First-principles data

compound, symmetry, system, theory, remark, result
Sn3SSe5, -, sheet, HSEsol, -, calculated widest gap near the Fermi level 1.534 eV; calculated gap between filled and empty levels 1.534 eV
Co2PtCu, Pmmm, -, GGA-PBEsol, -, lattice constant a 2.596 Å; lattice constant b 3.645 Å; lattice constant c 5.054 Å; density 13.07 g/cm³; mean distance to the nearest neighbour 2.449 Å; shortest distance between two atoms 2.370 Å
TaAl, P-6m2, "(11-20) face, 5.9 Å film", GGA-PBE, -, surface energy 2.04 J/m2
Li2AgSb, Cmcm, "(100) surface, 8.1 Å film", PBE+D3(BJ), -, ionization energy 3.39 eV
Au2P3, C2/m, -, HSE, -, calculated gap between filled and empty levels 0.091 eV
CaPbI4, P2/m, -, PBE+D3(BJ), -, volume 40.7 Å³/atom
ScInN2, P3m1, -, MACE-MPA-0 (machine-learned potential), -, shear modulus (Hill average) 44.59 GPa; Young's modulus (Hill average) 117.9 GPa; elastic constant C11 187.0 GPa; elastic constant C12 96.33 GPa; elastic constant C13 73.42 GPa; elastic constant C33 146.7 GPa
α-platinum dioxide, P-3m1, "2D sheet, 1 layer", DFT-LDA, doubtful, hole mass (harmonic mean over directions) 2.773 m_e